surface reaction Ir(acac)3(ads) → Ir(acac)2(ads) + acac(ads) on Ir(111) at an initial O coverage of 5.0 nm⁻², 1.61 nm² cell, acac: acetylacetonate
functional: RPBE//rev-vdW-DF2
remark: DFT didn't follow the whole path; the reactant is unbound in this method, so this means little
forward barrier Ea,fwd, referenced to the adsorbed reactant: 0.91 eV

non-crystalline In-Zn oxide of metal composition In:Zn = 5:1, O atom (neighbours In at 2.07 Å (which has 6 O), In at 2.07 Å (6 O), In at 2.15 Å (6 O)), quenched sample no. 2, free of defects
functional: r2SCAN meta-GGA
remark: not checked against measurements; a learned potential made the glass
O 1s BE shift (initial state only) vs. mean O BE of the defect-free film: -0.23 eV

polar orthorhombic ZrO₂ (space group 29) with cation-site Ba at 3.12% and compensating O vacancies on 1.56% of the O sublattice, film orientation (111), biaxial strain -1%, one Zr₃₁BaO₆₃ SQS, switching path: uniform, via Pbcm, oxygen through the cation planes
functional: r2SCAN+rVV10
remark: this method missed its lab check; real films switch at far lower fields
homogeneous-switching coercive field from the path's steepest slope, forward: 14.7 MV/cm
backward-switching intrinsic Ec, from the steepest gradient of the energy–polarization path: 14.2 MV/cm

reaction Sc(Me-amd)* + H* → Sc* + HMe-amd* on Al/Sc-terminated Al3Sc(111), HMe-amd: N,N'-dimethylacetamidine, Me-amd: N,N'-dimethylacetamidinate
functional: r2SCAN+rVV10//rev-vdW-DF2
remark: this method puts whole depositions too far uphill
reaction energy at infinite separation of the adsorbed species: 1.69 eV

clean MgO(100), C atom (bonded to H and 2 C) of intact adsorbed acetylacetone (enol), θ = 0.71 nm⁻²
functional: PBEsol ΔSCF on r2SCAN+rVV10 geometries
remark: at best metastable, as a reacted form is lower; less sure, as electrons probably drifted into a level that the hole pulls down
C 1s core ionization energy (relative to the vacuum level of the surface with no adsorbate, calibrated using one experimental peak): 290.01 eV

zinc-blende GaAs [F4̄3m], palladium substitutional on gallium
functional: DD-RSH-CAM
remark: a charge may not be stable; a lower state may be missing
ZPL (e⁻ capture at q = 0): 0.93 eV
relaxation energy for electron capture in charge state 0: 0.20 eV
average phonon energy for electron capture in charge state 0: 20 meV
lower limit on the Huang–Rhys factor for electron capture by a center of charge 0: 10.2
classical electron capture barrier for charge state 0: 0.66 eV
peak photon energy emitted if electron capture by the 0 charge state is radiative: 0.73 eV

a-InGaZnO₄ model prepared by cooling at 270 K/ps, O atom (bonded to 1 In and 2 Ga; to 1 In, 2 Ga and 1 Zn without the defect; 3.03 Å from the defect) at an O vacancy (charge 0; the missing O was bonded to 2 In and 1 Ga; nearest metals Ga at 1.6 Å, In at 1.7 Å, In at 2.5 Å, In at 3.5 Å and In at 3.5 Å)
functional: r2SCAN meta-GGA
remark: such values missed their lab check; a learned potential made the glass
C_Q(¹⁷O): 2.94 MHz
electric field gradient asymmetry parameter: 0.21

attack by H₂O₂, with retention of its O–O bond, that ruptures the Y–O bond of an Y(OH)F(H₂O)-OY(OH)₂(H₂O) cluster representing Y₂O₃ in aqueous medium, microsolvated by 3 additional H2O, etchant at 1 M, associative route (new group binds the metal first), not the lowest identified
functional: r2SCAN-D4/SMD//B3LYP-D4
remark: this method missed its lab check; the metal has fewer neighbors than in many solids, so may react far more easily than its film; the metal may hold too few waters; ωB97M-V's barriers on metals are below measured ones; forms with a further bridge, which can be much lower, were left out
Gibbs energy of activation at 25 °C taken as the largest increase from the reactants or any preceding minimum: 36.9 kJ mol⁻¹